formula & space group & case & functional & result \\
\hline
K2(N3)I & P4/mbm & - & r2SCAN & ion-clamped dielectric constant 2.76; frequency of the lowest Γ-point optical mode 46 1/cm; maximum zone-center phonon frequency with LO-TO splitting 2139 1/cm \\
ice VIII (H2O) & I41/amd & - & a switching path & intrinsic ferroelectric switching field E$_{sw}$ 0.0 MV/cm \\
AlB2-type ScZn$_2$ & - & - & r2SCAN & formation enthalpy -0.41 eV per atom \\
Sm3AgSiSe4S3 & P6_3 & temperature: 300 & r2SCAN+rVV10 & LTC in the direction of easiest heat flow at 300 K from the phonon Boltzmann equation at the r2SCAN level 1.90 W m⁻¹ K⁻¹; lattice contribution to the thermal conductivity at 300 K (directional average, single isotope per element, r2SCAN + BTE) 1.37 W m⁻¹ K⁻¹; 4-phonon to total scattering rate ratio for heat-carrying modes (phonon BTE, r2SCAN, 300 K) 10 %; r2SCAN BTE mean free path Λ$_{50}$ at 50% thermal conductivity accumulation at 300 K 21.2 nm; a-axis lattice thermal conductivity at 300 K (r2SCAN, phonon BTE) 1.06 W m⁻¹ K⁻¹; κ$_L$ along b at 300 K (r2SCAN, phonon BTE) 1.06 W m⁻¹ K⁻¹ \\
BeSO4 & I-4 & - & r2SCAN & electron Fröhlich coupling constant α 1.63; E$_b$ of the large electron polaron 195.1 meV; ⟨ħω_LO⟩ 117 meV; high-frequency dielectric constant ε$_∞$ used in the polaron model 2.34; static relative permittivity ε$_s$ entering the polaron model 4.3 \\
Ba$_9$Ca$_3$La$_4$Sb$_{12}$ (barium calcium lanthanum antimonide) & No. 146 & - & r2SCAN+rVV10 & net magnetic moment μ 0.00 μB per atom \\
AlSe & P63/mmc & - & HSE06 & calculated band gap 2.34 eV \\
BKO$_4$Si & No. 33 & - & r2SCAN & formation enthalpy -2.74 eV per atom \\
BaPd$_2$Bi$_2$ intermetallic & No. 11 & - & r2SCAN+rVV10 & net magnetic moment μ 0.00 μB per atom \\
RaCaRh$_2$H$_6$ (radium calcium rhodium hydride) & No. 225 & - & r2SCAN & electron-phonon resistivity at 300 K 20.0 micro-ohm cm \\
Zr$_3$Cu$_3$Sb$_4$ (zirconium copper antimonide) & No. 220 & compare: mixture & RPBE against the same mixture & RPBE reaction energy for formation from the competing phases 193 meV per atom \\
K$_2$HgTe$_2$ (potassium mercury telluride) & No. 72 & - & r2SCAN+rVV10 & volume 37.6 A^3/atom \\